Simulation summary

Calculations on oxygen vacancy with 2 incorporated hydrogen atoms near the interface of amorphous Al2O3 on amorphous InGaZnO4 (1.4 Å from interface 2 on the amorphous Al2O3 side) with HSE06 hybrid DFT (remark: one site in one model; a nearby site is lower; a lower state of another sort isn't counted; a lower structure may be missing; the passivant doesn't stay bonded at the defect; includes a wider rearrangement of the stack; an unsure charge correction; not checked against measurements) yield a binding energy of 2 H relative to free atoms (positive = bound), with the Fermi level at the valence band maximum of amorphous InGaZnO4 of 10.42 eV and an E_B (positive = exothermic binding) from 2 atomic H, midgap E_F in a-InGaZnO4 of 7.79 eV.